DFT results

Cu3LaO4 (Pm-3n) by r²SCAN+U → small-sphere absorption in water over the 400–700 nm range 4.2 μm²/μm³, small-sphere absorption in water over the 700–1350 nm range 13 μm²/μm³
CdPd2Pr2 (P4/mbm) by r2SCAN meta-GGA → small-sphere absorption in water over the 400–700 nm range 19 μm²/μm³, small-sphere absorption in water over the 700–1350 nm range 6.0 μm²/μm³
Ca5Ga6Sr (Cmmm) by r2SCAN meta-GGA → small-sphere absorption in water over the 400–700 nm range 25 μm²/μm³, small-sphere absorption in water over the 700–1350 nm range 5.3 μm²/μm³
Heusler Rh2CuSn (Fm-3m) by r2SCAN meta-GGA → small-sphere absorption in water over the 400–700 nm range 19 μm²/μm³, small-sphere absorption in water over the 700–1350 nm range 5.7 μm²/μm³